Calculated properties

At the r2SCAN meta-GGA level, a Zn atom (bonded to 4 O; 2.42 Å from the defect) at an O vacancy holding two H (charge +2; as one H on metal and a hydroxyl; the missing O was bonded to 1 Ga and 3 Zn; nearest metals Zn at 1.8 Å, Zn at 1.9 Å, Zn at 2.7 Å, Ga at 3.1 Å and In at 3.4 Å) in amorphous InGaZnO4 (remark: not checked against measurements; a learned potential made the glass; without the cell's charged background, about 0.2 eV higher per unit of positive charge; with the core hole its sign may differ) shows a Zn 1s binding energy shift in the initial-state approximation, relative to the Zn mean in the pristine film of 0.19 eV and an initial-state Zn 1s core-level binding energy shift relative to the same atom in the defect-free structure of 0.23 eV.